Computed values

At the DFT-PBEsol level, the (10-10) surface of La3Pd2CuIn3 (P-62m) (13.2 Å film) shows an E<sub>vac</sub> − E<sub>F</sub> of 2.81 eV.
According to DFT-r2SCAN, the (0001) surface of Ni2AgSn4 (R-3m) (8.8 Å film) has an E<sub>vac</sub> − E<sub>F</sub> of 4.26 eV.
At the DFT-HSE06 level, the (110) surface of Sc5Co (C2/m) (12.4 Å film) shows an E<sub>vac</sub> − E<sub>F</sub> of 2.84 eV.
According to DFT (LDA), a (001)-oriented slab of Pt<sub>5</sub>Ni<sub>4</sub> (about 8 Å thick ({210} on the underlying cubic axes), with Cu for the outermost Ni) has an E<sub>vac</sub> − E<sub>F</sub> of 5.06 eV.
According to DFT-r2SCAN, a (110) slab of HfAuAg (P4/mmm, no. 123) (9.9 Å film) has an E<sub>vac</sub> − E<sub>F</sub> of 4.50 eV.
At the rev-vdW-DF2 level, a (001)-oriented slab of HfIn<sub>2</sub> (about 13 Å thick, with Ga for the outermost In) shows an E<sub>vac</sub> − E<sub>F</sub> of 4.14 eV.
According to DFT-PBEsol, a (110) slab of Pd<sub>3</sub>Se (Cmcm, no. 63) (9.1 Å film) has an E<sub>vac</sub> − E<sub>F</sub> of 4.98 eV.
According to DFT-PBEsol, the (110) surface of Zr3ZnN (Cmcm) (12.7 Å film) has an E<sub>vac</sub> − E<sub>F</sub> of 3.31 eV.
At the HISS level, a (100) slab of LaZnAl (Pnma, no. 62) (11.5 Å film) shows an E<sub>vac</sub> − E<sub>F</sub> of 4.15 eV.
According to DFT-PBEsol, a (100) slab of Pt<sub>5</sub>Ag (Cmmm, no. 65) (7.9 Å film) has an E<sub>vac</sub> − E<sub>F</sub> of 5.48 eV.
At the DFT-PBEsol level, a (110) slab of Ag<sub>5</sub>Ga<sub>4</sub> (I4/mmm, no. 139) (14.0 Å film) shows an E<sub>vac</sub> − E<sub>F</sub> of 4.42 eV.
According to DFT-r2SCAN, a (100) slab of BaFeCoP<sub>2</sub> (I-4m2, no. 119) (7.4 Å film) (remark: doubtful) has an E<sub>vac</sub> − E<sub>F</sub> of 3.64 eV.
According to DFT (LDA), a neutral Sb-on-S antisite (site 3 of 4) in a sheet of Sb6S4Se2Te3 (30-atom cell) (remark: doubtful) has an E<sub>vac</sub> − E<sub>F</sub> of 5.15 eV.
According to DFT-HSE06, a (100) slab of Ti<sub>2</sub>Ni<sub>2</sub>Sn (P4<sub>2</sub>/mnm, no. 136) (10.1 Å film) has an E<sub>vac</sub> − E<sub>F</sub> of 3.73 eV.
At the DFT-PBEsol level, a (001) slab of MoSi<sub>2</sub> (Pnma, no. 62) (12.5 Å film) shows an E<sub>vac</sub> − E<sub>F</sub> of 3.81 eV. Experimentally, MoSi2 (I4/mmm) has a work function of 4.73 eV.
At the DFT-r2SCAN level, a (10-10)-oriented slab of CaBi (about 13 Å thick, with Ba for the outermost Ca) (remark: doubtful) shows an E<sub>vac</sub> − E<sub>F</sub> of 1.35 eV.
According to WC, a (100) slab of CaNi<sub>2</sub>Ga<sub>2</sub> (P4/nmm, no. 129) (4.1 Å film) has an E<sub>vac</sub> − E<sub>F</sub> of 2.56 eV.
According to AM05, the (11-20) surface of SnHgS2 (P-3m1) (10.9 Å film) has an E<sub>vac</sub> − E<sub>F</sub> of 4.41 eV.
At the DFT-HSE06 level, a (111) slab of Sc<sub>6</sub>Al<sub>2</sub>O (Fm-3m, no. 225) (5.1 Å film) shows an E<sub>vac</sub> − E<sub>F</sub> of 4.09 eV.
At the DFT-HSE06 level, a (100) slab of Zr<sub>4</sub>NbN<sub>4</sub> (I4/m, no. 87) (7.1 Å film) shows an E<sub>vac</sub> − E<sub>F</sub> of 2.34 eV.
At the r2SCAN+D3(BJ) level, the Sb<sub>Se</sub> defect (site 1 of 8) in a sheet of Hf<sub>3</sub>Ti<sub>2</sub>Se<sub>8</sub>Te<sub>2</sub> (1 in 16) (remark: doubtful) shows an E<sub>vac</sub> − E<sub>F</sub> of 5.41 eV.
According to DFT-r2SCAN, the Bi<sub>Te</sub> defect (site 1 of 4) in a sheet of Sb<sub>2</sub>STe<sub>2</sub> (1 in 8) has an E<sub>vac</sub> − E<sub>F</sub> of 5.11 eV.
At the r2SCAN+SOC level, a (110) slab of Pd<sub>4</sub>Te (P-42<sub>1</sub>c, no. 114) (15.2 Å film) shows an E<sub>vac</sub> − E<sub>F</sub> of 4.68 eV.
According to DFT-HSE06, a (001) slab of TiIrGe (Pnma, no. 62) (7.3 Å film) has an E<sub>vac</sub> − E<sub>F</sub> of 4.19 eV.